At the HSE06+D3 level, H5NBr2 [Imm2] (on the lattice of H5NCl2) shows a lowest optical phonon at the zone centre (negative if imaginary) of 69.65 cm⁻¹.